At the DFT (PBEsol) level, CrW5Pt2 (P-4m2) shows a formation energy of 0.00 eV per atom.
According to HSE06 hybrid DFT, MgSc2Ir (Fm-3m) (remark: doubtful: it includes the strain energy of another functional's geometry) has a formation energy of -0.68 eV per atom.
At the HSE06 hybrid DFT level, In2AsSb (Pmc21) (remark: doubtful: it includes the strain energy of another functional's geometry) shows a formation energy of -0.27 eV per atom.
At the PET-OMat-S (machine-learned potential) level, YRhZn3Cd (R3m) shows a formation energy of -0.37 eV per atom.
At the DFT (PBEsol) level, LuSc3HfN4 (Cm) shows a formation energy of -1.82 eV per atom.
At the r2SCAN+SOC level, Ta2VC2 (R-3m) (remark: doubtful: it includes the strain energy of another functional's geometry) shows a formation energy of -0.67 eV per atom.
At the DFT (PBEsol) level, La4Co3PdGe4N4 (I-42m) shows a formation energy of -0.92 eV per atom.
At the DFT-LDA level, CuGe3As4 (Pmn21) shows a formation energy of 0.05 eV per atom.